First-principles data

crystal, symmetry, method, mean atomic volume [Å³ per atom]
Na₅O₂Cl, No. 160, r²SCAN+rVV10, 16.4
Na3(BF4)F2, I-4, r²SCAN+rVV10, 11.9